Compound, Space group, System, Method, Remark, Magnetic moment per atom [μ_B/atom]
Fe2WCSn, "P4/mmm, No. 123", -, HISS, -, 0.83
MgMnSi, "P4/nmm, No. 129", "+2.4% [001] uniaxial strain, lateral dimensions fixed", MVS, -, 0.94
Fe6Pt3PdNi2, "P4/mmm, No. 123", -, DFT (PBEsol), -, 1.61
Ti3Cu4, "I4/mmm, No. 139", -, DFT (r2SCAN), -, 0.07
CuCr4AlSe8, "F-43m, No. 216", uniaxial [110] strain of +2%, hybrid DFT (HSE06), -, 0.86
Pt3Ni, "P4/mmm, No. 123", uniaxial [001] strain of +1.6%, MS-B86bl, -, 0.46
VF3, "Pm-3m, No. 221", 90° spin spiral, DFT (PBEsol), -, 0.00
CoPt2Cu5, "I4/mmm, No. 139", -, DFT (r2SCAN), doubtful, 0.25